First-principles data

SiC (space group P63mc), Fe on Si's site at the C core of the basal 90° Shockley partial, 4H polytype, Burgers vector 1/3⟨1-100⟩, line along ⟨11-20⟩, glide plane (0001), core structure: glide set, with the double-period reconstruction, one defect per 12.3 Å of line | r²SCAN (remark: this method missed its lab check in Si) | defect–dislocation binding energy at E_F = E_V + 0.48 eV, positive for attraction 1.28 eV | defect–dislocation binding energy at E_F = E_V + 2.4 eV, positive for attraction 0.77 eV
GaAs (space group F-43m), O_i at the As-terminated core of the 90° Shockley partial, Burgers vector 1/6⟨112⟩, line along ⟨110⟩, glide plane (111), core structure: glide set, with the double-period reconstruction, one defect per 16.0 Å of line | r²SCAN (remark: this method missed its lab check in Si) | defect–dislocation binding energy at E_F = E_V + 0.2 eV, positive for attraction 1.03 eV | defect–dislocation binding energy at E_F = E_V + 0.82 eV, positive for attraction 1.79 eV
Si (space group Fd-3m), interstitial ruthenium atom at the Frank partial dislocation bounding an extrinsic stacking fault, Burgers vector 1/3⟨111⟩, line along ⟨110⟩, fault plane (111), core structure: 5/7 ring, with every atom fourfold, one defect per 15.4 Å of line | r²SCAN (remark: this method missed its lab check) | defect–dislocation binding energy at E_F = E_V + 0.16 eV, positive for attraction 1.19 eV | defect–dislocation binding energy at E_F = E_V + 0.42 eV, positive for attraction 1.19 eV